At the rev-vdW-DF2 level, RuH(PF3)4 adsorbed on Al/Ru-terminated RuAl(110) shows a longest intra-adsorbate Ru-P bond length of 2.48 Å, a longest intra-adsorbate F-P bond length of 1.78 Å and a Ru–H bond distance in the adsorbate of 1.98 Å.